Computed values

| formula | space group | system | method | result | measured |
|---|---|---|---|---|---|
| trigonal lithium thorium phosphide Li2ThP2 | P-3m1, No. 164 | - | r2SCAN | calculated density 4.92 g/cc; atomization energy per atom 4.40 eV per atom | - |
| BaIn2Te4 | C222 | - | r²SCAN+rVV10 | calculated density 5.27 g/cc; formation energy ΔEcp relative to the most competing phases 102 meV atom⁻¹; atomization energy per atom 3.36 eV per atom | - |
| RbB6 | Pm-3m | - | r2SCAN | calculated density 3.22 g/cc; formation energy ΔEcp relative to the most competing phases -9 meV atom⁻¹; atomization energy per atom 5.42 eV per atom; DOS at the Fermi level 0.19 per eV per atom | - |
| Na2La2Ti3O10 | I4/mmm | - | r2SCAN | calculated density 4.94 g/cc; formation energy ΔEcp relative to the most competing phases 3 meV atom⁻¹; atomization energy per atom 6.38 eV per atom | - |
| orthorhombic C1 N4 Th2 | Cmce, No. 64 | - | PBEsol | calculated density 8.89 g/cc | - |
| tetragonal calcium gold nitride CaAuN | P4_2/mmc, No. 131 | - | r2SCAN | calculated density 7.89 g/cc; formation energy ΔEcp relative to the most competing phases 215 meV atom⁻¹; DOS at the Fermi level 0.06 per eV per atom | - |
| HfAg2 | I4/mmm | - | PBEsol | calculated density 12.16 g/cc; DOS at the Fermi level 0.59 per eV per atom | - |
| monoclinic strontium actinium platinum phosphide SrAcPt2P2 | P2_1, No. 4 | - | r2SCAN | calculated density 9.49 g/cc; formation energy ΔEcp relative to the most competing phases 51 meV atom⁻¹; atomization energy per atom 5.23 eV per atom; DOS at the Fermi level 0.53 per eV per atom | - |
| tetragonal sodium tin fluoride Na2SnF6 | P4_2/mnm, No. 136 | - | r²SCAN+rVV10 | calculated density 3.69 g/cc; formation energy ΔEcp relative to the most competing phases -61 meV atom⁻¹; atomization energy per atom 4.20 eV per atom | Na2SnF6 (tetragonal): density 3.64 g/cm³ |
| InMo6Se8 Chevrel phase | - | - | r2SCAN | calculated density 6.74 g/cc; atomization energy per atom 4.34 eV per atom; DOS at the Fermi level 0.628 per eV per atom | - |
| rhombohedral Cl3 H4 N1 | R3m, No. 160 | - | optB86b-vdW | calculated density 1.90 g/cc; formation energy ΔEcp relative to the most competing phases 19 meV atom⁻¹ | - |
| rhombohedral Cl1 F3 H3 K1 | R3, No. 146 | - | r²SCAN+rVV10 | calculated density 1.79 g/cc; formation energy ΔEcp relative to the most competing phases 24 meV atom⁻¹; atomization energy per atom 3.32 eV per atom | - |
| Sb2AsS2 | C2/m | - | optB86b-vdW | calculated density 5.23 g/cc; formation energy ΔEcp relative to the most competing phases 1 meV atom⁻¹ | density 5.21 g/cm³ (pääkkönenite, calculated from X-ray cell) |
| tetragonal Li2Cu3Be intermetallic | P4/mmm, No. 123 | - | r2SCAN | calculated density 5.10 g/cc; formation energy ΔEcp relative to the most competing phases 54 meV atom⁻¹; atomization energy per atom 3.12 eV per atom; DOS at the Fermi level 0.30 per eV per atom | - |
| rhombohedral calcium copper phosphide CaCu4P2 | R-3m, No. 166 | - | r2SCAN | calculated density 5.74 g/cc; formation energy ΔEcp relative to the most competing phases 38 meV atom⁻¹; atomization energy per atom 3.97 eV per atom; DOS at the Fermi level 0.19 per eV per atom | - |
| Li2B2C | Cm | - | r²SCAN+rVV10 | calculated density 1.69 g/cc; atomization energy per atom 4.97 eV per atom; DOS at the Fermi level 0.104 per eV per atom | - |
| CsGeBrCl2 | P31 | - | r²SCAN+rVV10 | calculated density 3.67 g/cc; formation energy ΔEcp relative to the most competing phases 3 meV atom⁻¹; atomization energy per atom 3.27 eV per atom | - |
| cubic YMg2Pt intermetallic | Fm-3m, No. 225 | - | r2SCAN | calculated density 7.14 g/cc; formation energy ΔEcp relative to the most competing phases 278 meV atom⁻¹; atomization energy per atom 3.79 eV per atom; DOS at the Fermi level 0.51 per eV per atom | - |
| trigonal Mg2GaBi2 intermetallic | P-3m1, No. 164 | - | PBEsol | calculated density 6.46 g/cc; DOS at the Fermi level 0.50 per eV per atom | - |
| WC-type TaAs | - | - | r2SCAN | calculated density 12.24 g/cc; formation energy ΔEcp relative to the most competing phases -54 meV atom⁻¹; atomization energy per atom 6.05 eV per atom; DOS at the Fermi level 0.14 per eV per atom | - |
| LiCo2P2 | I4/mmm | - | r2SCAN | calculated density 5.06 g/cc; formation energy ΔEcp relative to the most competing phases -11 meV atom⁻¹; atomization energy per atom 4.18 eV per atom; DOS at the Fermi level 0.43 per eV per atom | - |
| tetragonal barium tin germanide BaSnGe3 | I4mm, No. 107 | - | r2SCAN | calculated density 6.07 g/cc; formation energy ΔEcp relative to the most competing phases 148 meV atom⁻¹; atomization energy per atom 3.64 eV per atom; DOS at the Fermi level 0.39 per eV per atom | - |
| ScNi4Au | F-43m | - | r2SCAN | calculated density 10.23 g/cc; formation energy ΔEcp relative to the most competing phases -18 meV atom⁻¹; atomization energy per atom 4.72 eV per atom; DOS at the Fermi level 0.85 per eV per atom | - |
| HgNbS2 | P-6m2 | - | r2SCAN | calculated density 6.72 g/cc; formation energy ΔEcp relative to the most competing phases 31 meV atom⁻¹; atomization energy per atom 4.11 eV per atom; DOS at the Fermi level 0.52 per eV per atom | - |
| trigonal lanthanum zinc phosphide LaZn2P2 | P-3m1, No. 164 | - | r²SCAN+rVV10 | calculated density 5.56 g/cc; atomization energy per atom 3.79 eV per atom; DOS at the Fermi level 0.376 per eV per atom | - |
| IrPt3B2 | Pm | - | r2SCAN | calculated density 17.32 g/cc; formation energy ΔEcp relative to the most competing phases 66 meV atom⁻¹; atomization energy per atom 6.31 eV per atom; DOS at the Fermi level 0.41 per eV per atom | - |
| tetragonal potassium cadmium tin phosphide K2Cd2SnP | P4mm, No. 99 | - | r2SCAN | calculated density 4.36 g/cc; formation energy ΔEcp relative to the most competing phases 46 meV atom⁻¹; atomization energy per atom 2.07 eV per atom; DOS at the Fermi level 0.15 per eV per atom | - |
| monoclinic As1 Cs1 O2 | P2_1, No. 4 | - | r²SCAN+rVV10 | calculated density 4.28 g/cc; formation energy ΔEcp relative to the most competing phases 8 meV atom⁻¹; atomization energy per atom 4.05 eV per atom | - |
| cubic MgIr intermetallic | Pm-3m, No. 221 | - | r2SCAN | calculated density 12.19 g/cc; atomization energy per atom 4.71 eV per atom; DOS at the Fermi level 0.75 per eV per atom | - |
| monoclinic potassium tantalum niobium oxide K2TaNbO6 | Cm, No. 8 | no spin | r2SCAN | calculated density 5.79 g/cc; atomization energy per atom 6.16 eV per atom | - |
| LaMgAl | Imma | - | r²SCAN+rVV10 | calculated density 4.28 g/cc; formation energy ΔEcp relative to the most competing phases 6 meV atom⁻¹; atomization energy per atom 3.61 eV per atom; DOS at the Fermi level 0.47 per eV per atom | - |
| triclinic O12 Si5 Zn2 | P1, No. 1 | - | r2SCAN | calculated density 3.02 g/cc; atomization energy per atom 5.88 eV per atom | - |